VGeS4 [#109] was studied in BEEF-vdW, where its formation energy from the elements equals -0.41 eV atom⁻¹.